Calculated properties

silver film strained to the in-plane lattice constant of bare, tantalum-terminated θ-TaN(0001); RPBE (remark: the same calculation in r2SCAN+rVV10 missed its lab check on wetting); energy per atom to add monolayer 1 from the unstrained bulk metal (negative if it wets): -0.55 eV; energy per atom to add monolayer 2 from the unstrained bulk metal: -0.14 eV; energy per atom to add monolayer 3 from the unstrained bulk metal: -0.02 eV; change in surface energy from the first monolayer, against the bulk metal: -1.18 J/m²; binding energy per atom of the first monolayer against free atoms (positive if bound): 2.56 eV
Nb grown pseudomorphically on Rh(100); rev-vdW-DF2 (remark: the same calculation in r2SCAN+rVV10 missed its lab check on wetting); energy per atom to add monolayer 1 from the unstrained bulk metal (negative if it wets): -0.21 eV; energy per atom to add monolayer 2 from the unstrained bulk metal: -0.13 eV; energy per atom to add monolayer 3 from the unstrained bulk metal: 0.22 eV; change in surface energy from the first monolayer, against the bulk metal: -0.47 J/m²; energy per atom to bury the first monolayer under the substrate's top layer: -0.87 eV
pseudomorphic Cu on bare TaC(100); PBEsol (remark: the same calculation in r2SCAN+rVV10 missed its lab check on wetting); energy per atom to add monolayer 1 from the unstrained bulk metal (negative if it wets): 0.70 eV; energy per atom to add monolayer 2 from the unstrained bulk metal: -0.19 eV; energy per atom to add monolayer 3 from the unstrained bulk metal: 0.17 eV; change in surface energy from the first monolayer, against the bulk metal: 1.13 J/m²; binding energy per atom of the first monolayer against free atoms (positive if bound): 3.38 eV
pseudomorphic Mo on clean ZrN(100); rev-vdW-DF2 (remark: the same calculation in r2SCAN+rVV10 missed its lab check on wetting); energy per atom to add monolayer 1 from the unstrained bulk metal (negative if it wets): 2.06 eV; energy per atom to add monolayer 2 from the unstrained bulk metal: -0.94 eV; energy per atom to add monolayer 3 from the unstrained bulk metal: 0.39 eV; change in surface energy from the first monolayer, against the bulk metal: 3.15 J/m²; binding energy per atom of the first monolayer against free atoms (positive if bound): 4.70 eV
pseudomorphic Fe on clean TiC(100); RPBE (remark: the same calculation in r2SCAN+rVV10 missed its lab check on wetting); energy per atom to add monolayer 1 from the unstrained bulk metal (negative if it wets): 1.00 eV; energy per atom to add monolayer 2 from the unstrained bulk metal: -0.48 eV; energy per atom to add monolayer 3 from the unstrained bulk metal: 0.18 eV; change in surface energy from the first monolayer, against the bulk metal: 1.71 J/m²; binding energy per atom of the first monolayer against free atoms (positive if bound): 3.27 eV
Fe grown pseudomorphically on Au(100); rev-vdW-DF2 (remark: the same calculation in r2SCAN+rVV10 missed its lab check on wetting); energy per atom to add monolayer 1 from the unstrained bulk metal (negative if it wets): 1.14 eV; energy per atom to add monolayer 2 from the unstrained bulk metal: -0.08 eV; energy per atom to add monolayer 3 from the unstrained bulk metal: 0.03 eV; change in surface energy from the first monolayer, against the bulk metal: 2.13 J/m²; binding energy per atom of the first monolayer against free atoms (positive if bound): 3.90 eV; energy per atom to bury the first monolayer under the substrate's top layer: -0.87 eV
pseudomorphic Os on Au(110); rev-vdW-DF2 (remark: the same calculation in r2SCAN+rVV10 missed its lab check on wetting; includes a change of the substrate itself); energy per atom to add monolayer 1 from the unstrained bulk metal (negative if it wets): 3.08 eV; energy per atom to add monolayer 2 from the unstrained bulk metal: -0.01 eV; change in surface energy from the first monolayer, against the bulk metal: 4.09 J/m²; binding energy per atom of the first monolayer against free atoms (positive if bound): 5.63 eV; energy per atom to bury the first monolayer under the substrate's top layer: -0.66 eV
Cu grown pseudomorphically on Re(0001); PBEsol (remark: the same calculation in r2SCAN+rVV10 missed its lab check on wetting); energy per atom to add monolayer 1 from the unstrained bulk metal (negative if it wets): -0.12 eV; energy per atom to add monolayer 2 from the unstrained bulk metal: 0.03 eV; energy per atom to add monolayer 3 from the unstrained bulk metal: 0.13 eV; change in surface energy from the first monolayer, against the bulk metal: -0.30 J/m²; binding energy per atom of the first monolayer against free atoms (positive if bound): 4.20 eV; energy per atom to bury the first monolayer under the substrate's top layer: 1.11 eV
Ni grown pseudomorphically on W(100); RPBE (remark: the same calculation in r2SCAN+rVV10 missed its lab check on wetting); energy per atom to add monolayer 1 from the unstrained bulk metal (negative if it wets): -0.85 eV; energy per atom to add monolayer 2 from the unstrained bulk metal: -0.20 eV; energy per atom to add monolayer 3 from the unstrained bulk metal: 0.41 eV; change in surface energy from the first monolayer, against the bulk metal: -1.33 J/m²; binding energy per atom of the first monolayer against free atoms (positive if bound): 4.98 eV; energy per atom to bury the first monolayer under the substrate's top layer: 1.20 eV
Mg grown pseudomorphically on Nb(100); RPBE (remark: the same calculation in r2SCAN+rVV10 missed its lab check on wetting); energy per atom to add monolayer 1 from the unstrained bulk metal (negative if it wets): -0.64 eV; energy per atom to add monolayer 2 from the unstrained bulk metal: 0.04 eV; energy per atom to add monolayer 3 from the unstrained bulk metal: 0.00 eV; change in surface energy from the first monolayer, against the bulk metal: -0.93 J/m²; binding energy per atom of the first monolayer against free atoms (positive if bound): 1.97 eV; energy per atom to bury the first monolayer under the substrate's top layer: 2.08 eV
Ag grown pseudomorphically on Ti(0001); rev-vdW-DF2 (remark: the same calculation in r2SCAN+rVV10 missed its lab check on wetting; the slab's magnetism may be an artefact); energy per atom to add monolayer 1 from the unstrained bulk metal (negative if it wets): -0.48 eV; energy per atom to add monolayer 2 from the unstrained bulk metal: -0.04 eV; energy per atom to add monolayer 3 from the unstrained bulk metal: 0.05 eV; change in surface energy from the first monolayer, against the bulk metal: -1.05 J/m²; binding energy per atom of the first monolayer against free atoms (positive if bound): 3.25 eV; energy per atom to bury the first monolayer under the substrate's top layer: 0.85 eV
Rh grown pseudomorphically on Ag(100); r2SCAN+rVV10 (remark: this method missed its lab check on wetting); energy per atom to add monolayer 1 from the unstrained bulk metal (negative if it wets): 1.32 eV; energy per atom to add monolayer 2 from the unstrained bulk metal: -0.12 eV; energy per atom to add monolayer 3 from the unstrained bulk metal: 0.23 eV; change in surface energy from the first monolayer, against the bulk metal: 2.54 J/m²; binding energy per atom of the first monolayer against free atoms (positive if bound): 4.47 eV; energy per atom to bury the first monolayer under the substrate's top layer: -0.58 eV